Simulation summary

[PBEsol] FePt2 (I4/mmm, No. 139): anisotropy field μ₀H_A from self-consistent PBEsol calculations = 27.8 T, magnetic hardness κ (SCF, PBEsol) = 3.73, upper bound on the maximum energy product (self-consistent PBEsol) = 198 kJ/m³, PBEsol saturation magnetization μ_0M_s = 1.00 T
[PBEsol] fct iron platinum: anisotropy field μ₀H_A from self-consistent PBEsol calculations = 26.1 T, magnetic hardness κ (SCF, PBEsol) = 3.07, upper bound on the maximum energy product (self-consistent PBEsol) = 382 kJ/m³, PBEsol saturation magnetization μ_0M_s = 1.39 T